[DFT-PBEsol] CsKNa2Te2 (P4mm, no. 99), biaxial ε∥ = +1.2%, (110) plane (remark: without LO-TO splitting): maximum zone-center phonon frequency (no LO-TO splitting) = 175 cm^-1
[DFT-PBEsol] Ir2InPb (P4/mmm, no. 123) (remark: without LO-TO splitting): maximum zone-center phonon frequency (no LO-TO splitting) = 177 cm^-1
[PET-OMat-S (machine-learned potential)] FeGeN2 (P63/mmc) (remark: without LO-TO splitting): maximum zone-center phonon frequency (no LO-TO splitting) = 691 cm^-1
[PET-MAD-S 1.6 (machine-learned potential)] ZrMo2Si6 (C222, no. 21) (remark: without LO-TO splitting): maximum zone-center phonon frequency (no LO-TO splitting) = 415 cm^-1